Compound  Case  Theory  Entropy relative to the separated reactants at 298 K and 1 bar [J/(mol K)]  Σq_Hirshfeld (atoms of reactant 1) [e]  α minus β electron population on the first reactant's atoms
entrance-channel complex of the gas-phase MoI₄ + SiH₃N(CH₃)₂ → Mo(N(CH₃)₂)I3 + SiH₃I exchange reaction  triplet electronic state  ωB97X-D3(BJ)  -187.6  -0.07  1.95